DFT results

Task: estimate the LDA result for Ta2Si (space group I4/mcm).
Answer: mean density of states in a window of roughly ±0.4 eV centred on EF 0.606 states/eV per atom

Q: What does PBEsol+DMFT give for a Mn substitutional in trigonal Se (5.56% Mn substitution)?
A: The highest long-lived on-site d-electron moment in the paramagnetic (PM) phase is 3.766 Bohr magnetons and the maximum equal-time d-shell moment is 3.937 Bohr magnetons.

Q: What does r2SCAN+D3(BJ)-ATM give for a nanosheet of TaTi2Sn2Se10 (space group C2/m) (1-layer)?
A: The calculated VBM–CBM gap is 0.00 eV.

Q: What does GGA-PBEsol give for YGeS (space group I4/mmm)?
A: The mean density of states in a window of roughly ±0.2 eV centred on EF is 0.330 states/eV per atom, the Hill-averaged shear modulus GH is 55.10 GPa, the Young's modulus E in the Hill approximation is 136.6 GPa, the elastic stiffness coefficient c11 is 179.5 GPa, the elastic stiffness coefficient c12 is 67.00 GPa and the elastic stiffness coefficient c13 is 37.58 GPa.

Task: estimate the TM result for ordered Ta2.5Nb1.5N3 (space group C2/m).
Answer: mean density of states in a window of roughly ±0.4 eV centred on EF 0.351 states/eV per atom

Q: What does GGA-PBEsol give for the (101) surface of Zr4Ag (space group I4/m) (slab thickness = 7.1 Å)?
A: The average nearest-neighbor distance is 2.808 Å, the film thickness (nucleus to nucleus) is 5.584 Å and the shortest interatomic contact is 2.793 Å.

Task: estimate the MACE-MPA-0 (machine-learned potential) result for Mg2TiAu3 (space group P4/mmm).
Answer: E_form -0.51 eV/atom

Q: What does GGA-PBEsol give for BiMnSe3 (space group P21/m)?
A: The atomic volume is 23.0 Å³/atom.

Task: estimate the GGA-PBEsol result for the (001) surface of Y2GaTe (space group Cmcm) (slab thickness = 10.3 Å).
Answer: specific surface energy 1.14 J m⁻²

Q: What does HSE12s give for a Ni substitutional on Fe (12-fold site) in Fe5Al8 (space group I-43m) (1 out of 10)?
A: The mean density of states in a window of roughly ±0.4 eV centred on EF is 0.305 states/eV per atom, the spin polarization P close to the Fermi level is -20.01 %, the net spin magnetization integrated over the cell is 22.19 Bohr magnetons and the maximum site-projected spin moment is 3.036 Bohr magnetons.

Q: What does HSE06 give for the (11-20) surface of Ru3RhPt2 (space group P3m1) (slab thickness = 4.1 Å)?
A: The calculated VBM–CBM gap is 0.00 eV.

Q: What does GGA-PBEsol give for La substituting for Sc (site 1 of 3) in Sc3MnS6 (space group R3) (1 in 9)?
A: The mean density of states in a window of roughly ±0.4 eV centred on EF is 0.301 states/eV per atom, the spin polarization P close to the Fermi level is 60.31 %, the net spin magnetization integrated over the cell is 12 Bohr magnetons and the maximum site-projected spin moment is 3.872 Bohr magnetons.

Q: What does r²SCAN give for an Ag substitutional on Pd (8-fold site) in YPd3Ga4 (space group P4/mmm) (8.33% Ag substitution)?
A: The mean density of states in a window of roughly ±0.4 eV centred on EF is 0.445 states/eV per atom.

Task: estimate the r²SCAN result for a neutral vacant vanadium site in NbVW2 (space group F-43m) (32 atoms per supercell, pure elements as reference).
Answer: energy of formation 3.31 eV

Q: What does BLYP give for the (001) surface of MgPd2Ag6 (space group C2/m) (slab thickness = 12.0 Å)?
A: The calculated VBM–CBM gap is 0.00 eV.

Q: What does HISS give for the (100) surface of Ir5Rh4 (space group I4/mmm) (slab thickness = 16.1 Å)?
A: The work function is 4.53 eV.

Task: estimate the HSE06 result for a Zn substitutional on Ga (next to 2 P and 2 Sb) in In3Ga2P3Sb2 (space group Cm) (1 out of 6).
Answer: calculated largest gap near EF 0.417 eV and calculated electronic gap between occupied and empty levels 0.000 eV

Task: estimate the LDA result for the (111) surface of Rh3Ni (space group Pm-3m) (6.4 Å film) (remark: doubtful).
Answer: work function 5.33 eV

Q: What does LDA give for a Se substitutional on Te (site 2 of 2) in La8Ge3AsTe4 (space group R-3m) (1 out of 8) (remark: doubtful: it includes the strain energy of another functional's geometry)?
A: The energy of substitution is -0.55 eV.

Task: estimate the AM05 result for a neutral native Ge interstitial in GeNb2SiSb2 (space group P-4m2) (24-atom supercell).
Answer: mean density of states in a window of roughly ±0.4 eV centred on EF 0.410 states/eV per atom

Q: What does HSEsol give for the (100) surface of Fr2MoOCl5 (space group I4mm) (14.5 Å film)?
A: The electron affinity (EA) is 4.19 eV.

Task: estimate the MS1 result for In4Ga3P6As (space group R3m).
Answer: calculated largest gap near EF 0.596 eV and calculated electronic gap between occupied and empty levels 0.596 eV

Task: estimate the LDA result for the (001) surface of Hf2Ir (space group I4/mmm) (5.2 Å film).
Answer: mean density of states in a window of roughly ±0.2 eV centred on EF 0.825 states/eV per atom

Q: What does GGA-PBEsol give for the (110) surface of Hf2NbCN2 (space group I4mm) (9.0 Å film)?
A: The work function is 2.85 eV.